{"formula": "cubic MnRuSn", "sg": "F4̄3m", "xc": "r2SCAN meta-GGA", "computed bandgap energy [eV]": 0.0}